Calculated properties

1. Ga5BN4As2 (P3m1, trigonal): PET-OMAD-S (machine-learned potential) formation energy -0.30 eV per atom
2. BSb (P63/mmc): DFT-LDA volume 22.2 Å³ per atom